Computed values

amorphous As19Ge9S72
functional: r2SCAN+rVV10
remark: a learned potential made the glass
density: 2.71 g/cm^3

glassy Nb2O5–Al2O3–TeO2 (22.2 mol% Nb2O5, 4.4 mol% Al2O3, 73.4 mol% TeO2)
functional: r2SCAN+rVV10
remark: a learned potential made the glass
harmonic specific heat at 500 K: 0.489 J/g·K
harmonic specific heat at 600 K: 0.505 J/g·K

glassy Al0.95Si0.05O1.05N0.31
functional: r2SCAN+rVV10
remark: a learned potential made the glass
density: 3.097 g/cm^3
Young's modulus E: 173.240 GPa
mean cationic coordination number ⟨CN⟩: 4.355
mean nearest-neighbour bond distance: 1.822 Å
formation energy per atom: -2.727 eV per atom

glassy Ta2O5–HfO2–ZrO2–Al2O3 (26.6 mol% Ta2O5, 35.1 mol% HfO2, 35.1 mol% ZrO2, 3.2 mol% Al2O3)
functional: r2SCAN+rVV10
remark: a learned potential made the glass
harmonic specific heat at 500 K: 0.383 J/g·K
harmonic specific heat at 600 K: 0.397 J/g·K